r2SCAN meta-GGA gives MgZn$_4$O$_5$ [C2/m, monoclinic] (-1.5% biaxial strain in (001), no Poisson relaxation) a static dielectric constant of 17.7.